DFT results

bixbyite In2O3, substitutional vanadium on the In site, charge +1, spin 1/2, on the In site with 6 O at a mean 2.19 Å, about C2 symmetry, nucleus: V with 6 O at 1.88 to 2.19 Å, part of the defect and with the most spin by HSE (remark: transition-metal guests' couplings missed their lab check; the orbital term is left out, and may be large) → smallest-magnitude principal value of the ⁵¹V hyperfine tensor 25.6 MHz, intermediate-magnitude principal value of the ⁵¹V hyperfine tensor -63.0 MHz, principal ⁵¹V hyperfine coupling constant of largest magnitude -343 MHz, core-polarization contribution to the isotropic ⁵¹V hyperfine coupling constant -256 MHz
hafnon (HfSiO4), substitutional vanadium on the Hf site, charge -2, spin 3/2, about C2v symmetry, nucleus: V with 6 O at 2.12 to 2.22 Å, part of the defect and with the most spin by HSE (remark: transition-metal guests' couplings missed their lab check; the orbital term is left out, and may be large) → smallest-magnitude principal value of the ⁵¹V hyperfine tensor -147 MHz, intermediate-magnitude principal value of the ⁵¹V hyperfine tensor -156 MHz, principal ⁵¹V hyperfine coupling constant of largest magnitude -164 MHz, core-polarization contribution to the isotropic ⁵¹V hyperfine coupling constant -231 MHz